{"formula": "clean Cu(111)", "case": "trimethoxy(propyl)silane adsorbed, 1.48 nm² slab cell, gas phase at 10 Pa", "xc": "transition-state theory on r²SCAN+rVV10", "log10 of the equilibrium fractional coverage by the intact molecule, ignoring reactions (250 °C)": -2.9}
{"formula": "the fcc Ir(111) / about 10 Å of melt-quenched Ta3SiN2 / fcc Ir(111) junction", "case": "mean of 3 small samples, listed from the bottom up, close-packed rows parallel, the two leads aligned", "xc": "DFT (r2SCAN)", "remark": "this method missed its lab check; a learned potential made the glass", "rigid work of separation (at the weakest rigid cut) [J/m²]": 3.87, "relaxed work of separation (at the weakest rigid cut) [J/m²]": 3.64}
{"formula": "a Ge dangling bond (backed by two Si and one Ge) near the interface of SiO2 on relaxed Si0.5Ge0.5(001)", "case": "0.9 Å into the Si0.5Ge0.5 from interface 1, total charge 0, reaction: Ge• + H2O → Ge-OH + H", "xc": "LC-ωPBE + transition-state theory with a kT/h prefactor", "remark": "one path at one site in one model; the released atom ends up bonded, not free; the products have a lower arrangement; not checked against measurements", "log10 of the zero-point-corrected reverse rate per second (at 125 °C)": 6.8, "log10 of the zero-point-corrected reverse rate per second (at 400 °C)": 9.6}
{"formula": "Cl⁺ fragment ion production via e⁻ + MoOCl(NH₂) → MoO(NH₂) + Cl⁺ + 2e⁻ in the gas phase", "xc": "CCSD(T)//ωB97X-D3(BJ)", "remark": "not checked against measurements; some of this molecule's thresholds have a large triples correction; a ground state's spin is unsure", "thermochemical threshold energy at 0 K [eV]": 17.28}
{"formula": "single C_Sc defect 2.6 Å beneath the Sc-terminated ScSi(010) surface", "case": "axes c < a < b, C relaxes off the site", "xc": "r²SCAN+rVV10 on rescaled rev-vdW-DF2 geometries", "remark": "the same calculation in rev-vdW-DF2 missed its lab check on pure metals; run without spin, though it may be magnetic; metastable, as the impurity lies lower away from the site", "substitution energy (C taken from gaseous CH4 minus 2 H2, Sc returned to solid Sc) [eV]": 5.99}
{"formula": "zinc-blende AlAs", "sg": "F-43m, cubic", "case": "O_As center, charge +1, atom: Al with 1 O at 1.93 Å and 3 As at 2.45 to 2.52 Å, 1.9 Å from the defect", "xc": "HSE06 ΔSCF on r²SCAN geometries", "remark": "such values missed their lab check, which had only other elements", "core-level Al 2p binding-energy shift (relative to the perfect crystal) [eV]": 1.22}
{"formula": "lone tantalum atom on a free-standing one-layer 1H-MoTe₂ membrane with one vacant Te column (two Te atoms missing)", "case": "at the relaxed adatom position", "xc": "r²SCAN+rVV10", "remark": "this method missed its lab check", "distance from the sheet's mid-plane [Å]": 1.63}
{"formula": "amorphous 10:1:1 indium-gallium-zinc oxide", "case": "O atom (bonded to 2 In and 2 Ga; 2.66 Å from the defect) at interstitial H (charge -1; as a hydroxyl; nearest metals In at 2.6 Å, Ga at 2.6 Å, Ga at 2.8 Å, In at 2.8 Å and In at 3.1 Å)", "xc": "DFT (r2SCAN)", "remark": "not checked against measurements; a learned potential made the glass; it may ionize in a larger cell; metals trap two of the electrons, and in HSE06 such forms are almost never as stable as charge +1; includes a lasting rearrangement of the glass; without the cell's charged background, about 0.2 eV higher per unit of positive charge; with the core hole its sign may differ", "initial-state O 1s binding-energy shift (relative to its element's mean in the defect-free film) [eV]": 0.03, "initial-state O 1s binding-energy shift (relative to the same atom without the defect) [eV]": 0.16}